{"formula": "SnGeO4", "sg": "Cmmm, no. 65", "xc": "CHGNet 0.3.0 (machine-learned potential)", "remark": "without LO-TO splitting", "highest Γ-point phonon frequency [cm-1]": 734}
{"formula": "hexagonal CdSe", "case": "ε_[11-20] = +1.5%, uniaxial", "xc": "DFT-LDA", "remark": "without LO-TO splitting", "highest Γ-point phonon frequency [cm-1]": 192}
{"formula": "ZrW3C4", "sg": "R-3m, no. 166", "xc": "DFT (r2SCAN)", "remark": "without LO-TO splitting", "highest Γ-point phonon frequency [cm-1]": 674}
{"formula": "TiN", "case": "ε_[001] = -3%, uniaxial", "xc": "DFT (r2SCAN)", "remark": "without LO-TO splitting", "highest Γ-point phonon frequency [cm-1]": 614}
{"formula": "LiNbO2S", "sg": "Cc, no. 9", "xc": "SevenNet-0 (machine-learned potential)", "remark": "without LO-TO splitting", "highest Γ-point phonon frequency [cm-1]": 863}
{"formula": "WMoSe4", "sg": "Pmmn, no. 59", "case": "uniaxial strain ∥ [010]: +1%, transverse dimensions constant", "xc": "PBE+D3(BJ)", "remark": "without LO-TO splitting", "highest Γ-point phonon frequency [cm-1]": 338}
{"formula": "fluorite-type NiSi2", "case": "+2.4% biaxial (001) strain at constant perpendicular cell length", "xc": "GFN1-xTB (tight binding)", "remark": "without LO-TO splitting", "highest Γ-point phonon frequency [cm-1]": 164}
{"formula": "Al4TeSe2S", "sg": "P3m1, no. 156", "case": "+1.5% [1-100]/[0001] shear strain", "xc": "PET-OMAD-S+D3(BJ) (machine-learned potential)", "remark": "without LO-TO splitting", "highest Γ-point phonon frequency [cm-1]": 457}